[binary-encounter-Bethe (BEB) theory on Hartree-Fock orbitals with an ωB97M-V threshold] gaseous B(OH)3, name: trihydroxyborane (remark: not checked against measurements): total electron ionization cross section at 200 eV = 5.84 Å², total electron ionization cross section at 500 eV = 3.68 Å², total electron ionization cross section at 1000 eV = 2.30 Å²
[r²SCAN+rVV10] Ca-doped zinc-blende ZnO (33.3% of cations replaced), stress-free, Zn32Ca16O48 SQS supercell, one configuration: mean Zn charge state from Bader partitioning, positive for electron loss = 1.25 e, mean Ca charge state from Bader partitioning, positive for electron loss = 1.52 e, mean O charge state from Bader partitioning, positive for electron loss = -1.34 e
[B2GP-PLYP-D3(BJ)//ωB97X-D3(BJ)] gas-phase dissociative ionization e⁻ + Hf(NMe2)(OEt) → Hf(OEt)⁺ + NMe2 + 2 e⁻ (remark: not checked against measurements): thermochemical threshold at 0 K = 9.92 eV
[HSE06 on r²SCAN geometries] low-density amorphous structure of InGaZnO4 at 5.53 grams per cubic centimetre, O atom (bonded to 1 In and 2 Ga; 3.76 Å from the defect) at interstitial H (charge -1; as a hydroxyl; nearest metals In at 2.6 Å, Ga at 2.6 Å, Ga at 3.1 Å, In at 3.3 Å and Ga at 3.4 Å) (remark: such values missed their lab check; a learned potential made the glass; metals trap two of the electrons, and in HSE06 such forms are almost never as stable as charge +1; the sign means little, as η is near 1): C_Q (e²qQ/h) of ¹⁷O = -5.37 MHz